Simulation summary

| compound | symmetry | case | functional | remark | result |
|---|---|---|---|---|---|
| diaspore (HAlO₂) | - | (110) face, film thickness 6.9 Å | PBE | - | electron affinity 2.79 eV |
| trigonal TiMoC | P3m1 | C-site S, site fraction 1/9 | PBE | - | lattice constant a 3.058 Å; lattice constant c 4.825 Å; mean distance from the doped site to its 6 nearest neighbours 2.280 Å; change in volume per atom 2.947 % |
| monoclinic BiScSb₂Se₂Te₄ | Pm | - | SevenNet-0 (machine-learned potential) | - | bulk modulus 12 GPa |
| V6BiSb3 | R3m | - | PBEsol | - | density of states within about 0.4 eV of the Fermi level 0.870 states/eV per atom |
| monoclinic ZrSnS₂Se₂ | Pm | - | PBE+D3(BJ) | without LO-TO splitting | top optical phonon 318 cm-1 |
| cubic InTe | Fm3̄m | - | RPBE | - | density of states within about 0.2 eV of the Fermi level 0.501 states/eV per atom |
| monoclinic ordered Ta₀.₇₅Nb₀.₂₅N | C2 | - | PBE | - | hole mass (harmonic mean over directions) 0.176 m_e; shear modulus (Hill average) 247.4 GPa; Young's modulus (Hill average) 593.8 GPa; highest zone-centre vibration of the computed cell 583.8 cm⁻¹; energy of mixing from NbN and TaN in the I41md structure -2.887 meV/atom; Poisson's ratio (Hill average) 0.200 |
| Janus PtSSe | P3m1 | - | PBEsol | doubtful: it includes the strain energy of another functional's geometry | energy of formation -0.41 eV/atom |